Simulation summary

## Si(111), with one H on each top Si atom, then modified (added HCl: 2.6 per nm²), recoil ejection of H from the surface, kick along the outward normal to the H atom, which has 1 H-Si bond to the surface and lies 0.70 Å below the highest atom, 1.15 nm² cell at 0 K
DFT (r2SCAN) results
remark: Bader's method divides the host's own bonds unreliably
mean Bader charge ⟨q_Si⟩ of its bonding partners before the recoil: 1.36 e